Computed values

Crystal & Symmetry & Method & Result \\
\hline
Mn$_{5}$CuS$_{8}$ & F-43m, No. 216 & r²SCAN & nearest neighbours (Cu–S) 2.29 Å; nearest neighbours (Mn–S) 2.33 Å \\
Al$_{3}$Ta$_{2}$Ti$_{3}$ & Immm, No. 71 & r²SCAN & nearest neighbours (Ti–Ti) 2.80 Å; nearest neighbours (Ti–Al) 2.82 Å; nearest neighbours (Ta–Ta) 2.83 Å \\
ZnSr$_{3}$ & P4/mmm, No. 123 & r²SCAN & nearest neighbours (Sr–Zn) 3.39 Å; nearest neighbours (Sr–Sr) 3.72 Å \\
tetragonal Fr$_4$O$_4$Ru & I4/m & r2SCAN+rVV10 & nearest neighbours (Ru–O) 1.90 Å; nearest neighbours (Fr–O) 2.85 Å \\
CoNiZnF$_{6}$ & P-31c, No. 163 & r2SCAN+U & nearest neighbours (Ni–F) 2.03 Å; nearest neighbours (Zn–F) 2.03 Å; nearest neighbours (Co–F) 2.04 Å \\
Na4Si2Se5 & P-1 & r²SCAN & nearest neighbours (Si–Se) 2.24 Å; nearest neighbours (Na–Se) 2.93 Å \\
Y3RhAg2 & Cmmm & r²SCAN & nearest neighbours (Y–Rh) 2.97 Å; nearest neighbours (Y–Ag) 3.04 Å \\
Na$_{2}$OHCl & P2$_{1}$/m, No. 11 & r²SCAN & nearest neighbours (O–H) 0.96 Å; nearest neighbours (Na–O) 2.24 Å; nearest neighbours (H–Cl) 2.70 Å \\
MnErCsBr$_{6}$ & P312, No. 149 & r2SCAN+U+rVV10 & nearest neighbours (Mn–Br) 2.70 Å; nearest neighbours (Er–Br) 2.76 Å; nearest neighbours (Cs–Br) 3.56 Å \\
ZnIrFe & Imm2, No. 44 & r²SCAN & nearest neighbours (Fe–Zn) 2.60 Å; nearest neighbours (Fe–Ir) 2.63 Å \\
SnZnTb & P6$_{3}$/mmc, No. 194 & r²SCAN & nearest neighbours (Zn–Sn) 2.68 Å; nearest neighbours (Tb–Zn) 2.95 Å; nearest neighbours (Tb–Sn) 3.17 Å \\
InPt$_{6}$Hf & P4/mmm, No. 123 & r²SCAN & nearest neighbours (Hf–Pt) 2.80 Å; nearest neighbours (Pt–Pt) 2.80 Å; nearest neighbours (Pt–In) 2.84 Å \\
Ba2LaAu & P4mm & r²SCAN & nearest neighbours (La–Au) 3.12 Å; nearest neighbours (Ba–La) 3.56 Å; nearest neighbours (Ba–Ba) 3.98 Å \\
Zr$_{2}$BSe & R-3m, No. 166 & r²SCAN & nearest neighbours (Zr–B) 2.43 Å; nearest neighbours (Zr–Se) 2.81 Å \\
CoTaGe & Pnma, No. 62 & r²SCAN & nearest neighbours (Co–Ge) 2.33 Å; nearest neighbours (Ta–Ge) 2.64 Å \\
PtNi$_{2}$ & Pnma, No. 62 & r²SCAN & nearest neighbours (Ni–Pt) 2.54 Å; nearest neighbours (Ni–Ni) 2.55 Å \\
KTlZnCl4 & P21/m & r2SCAN+rVV10 & nearest neighbours (Zn–Cl) 2.23 Å; nearest neighbours (K–Cl) 3.09 Å; nearest neighbours (Tl–Cl) 3.17 Å \\
Mg3Pd12Te & P4/mmm & r²SCAN & nearest neighbours (Mg–Pd) 2.76 Å; nearest neighbours (Pd–Pd) 2.77 Å; nearest neighbours (Pd–Te) 2.80 Å \\
TcMg$_{2}$SrN$_{4}$ & Pmn2$_{1}$, No. 31 & r²SCAN & nearest neighbours (Tc–N) 1.84 Å; nearest neighbours (Mg–N) 2.08 Å; nearest neighbours (Sr–N) 2.48 Å \\
MgV$_{2}$O$_{10}$P$_{2}$ & C2/m, No. 12 & r2SCAN+U & nearest neighbours (P–O) 1.50 Å; nearest neighbours (V–O) 1.60 Å; nearest neighbours (Mg–O) 2.03 Å \\
Zr3RhIr2Ga3 & P-62m & r²SCAN & nearest neighbours (Rh–Ga) 2.57 Å; nearest neighbours (Ir–Ga) 2.68 Å; nearest neighbours (Zr–Ir) 2.79 Å \\
Mn$_{7}$BO$_{12}$ & I4$_{1}$/acd, No. 142 & r2SCAN+U & nearest neighbours (B–O) 1.49 Å; nearest neighbours (Mn–O) 1.85 Å \\
Mg2Ni3Rh & P63/mmc & r²SCAN & nearest neighbours (Ni–Ni) 2.32 Å; nearest neighbours (Ni–Rh) 2.49 Å; nearest neighbours (Mg–Rh) 2.81 Å \\
PuI4 & P-1 & r2SCAN+rVV10 & nearest neighbours (Pu–I) 2.91 Å \\